DFT results

HSE12s+SOC run on intermetallic CuLi (Pm-3m, No. 221) (remark: doubtful) finished: average Fermi velocity = 10.89 10⁵ m/s
MACE-MPA-0 (machine-learned potential) run on GaAl3AsSb3 (P3m1) (remark: without LO-TO splitting) finished: highest optical phonon frequency at Γ = 317 cm⁻¹
PET-OMAD-S (machine-learned potential) run on AgCd2AlTe4 (silver cadmium aluminum telluride) (I-42m, No. 121), (001) plane strained biaxially by +1.5% finished: cell volume per atom = 32.4 A^3/atom
DFT-HSE06 run on Heusler MnCo2Si (Fm-3m), +1% biaxial strain in the (001) plane, other dimensions held finished: net magnetic moment μ = 1.27 Bohr magnetons per atom [experimental value: unstrained MnCo2Si (L2_1 Heusler, Fm-3m): saturation moment per atom = 1.23 μB]
DFT (LDA) run on In2Ga2Sb3As (P3m1, No. 156) finished: average DOS within approximately ±0.2 eV of the Fermi level = 0.083 states/eV per atom
DFT-r2SCAN run on ordered W0.5Mo0.5Rh (I4/mmm, No. 139) finished: ρλ perpendicular to the c-axis = 7.504 10⁻¹⁶ Ω m², ρ × λ parallel to the c axis = 8.265 10⁻¹⁶ Ω m²
DFT-r2SCAN run on intermetallic Ag5Al (P-62m, No. 189) finished: cell volume per atom = 16.8 A^3/atom
LMBJ run on ScGaAlN3 (scandium gallium aluminum nitride) (Imm2, No. 44) finished: electron band mass = 0.63 m_e
DFT-r2SCAN run on Al4NPAs2 (P-42m, No. 111), +2% biaxial (001) strain at constant perpendicular cell length finished: elastic strain energy = 9.955 meV per atom, average in-plane stress (tensile positive) = 4.158 GPa
DFT-PBEsol run on Ti2W2C3 (titanium tungsten carbide) (I4/mmm, No. 139) finished: average DOS within approximately ±0.2 eV of the Fermi level = 0.496 states/eV per atom, Hill-averaged shear modulus G_H = 163.3 GPa, Hill Young's modulus E_H = 409.9 GPa, elastic stiffness c11 = 630.9 GPa, elastic stiffness c12 = 149.2 GPa, elastic stiffness c13 = 121.4 GPa
HISS run on PbGe4SiN8 (R3m) finished: calculated band-gap energy = 2.57 eV
DFT-PBEsol run on AgAlSiTe3Se (P1) finished: electron band mass = 0.47 m_e
DFT-PBEsol run on intermetallic Fe3Ir4Ga (P4/mmm, No. 123) finished: elastic stiffness c13 = 222.4 GPa, elastic stiffness c33 = 286.5 GPa, elastic stiffness c44 = 146.7 GPa, largest single-site spin moment (m_max) = 3.121 μ_B, VRH Poisson's ratio = 0.357, longitudinal wave speed c_L in a polycrystal = 4.654 km s⁻¹
DFT-PBEsol run on ordered Sc0.75In0.25N (I4/mmm, No. 139), under uniaxial strain of +2% in the [001] direction, other dimensions fixed finished: calculated band-gap energy = 0.50 eV
DFT-PBEsol run on CuFe2IO6 (R3) finished: net magnetic moment μ = 0.00 Bohr magnetons per atom
HSEsol run on PbGe3 (lead germanide) (R-3m, No. 166) finished: average DOS within approximately ±0.2 eV of the Fermi level = 0.064 states/eV per atom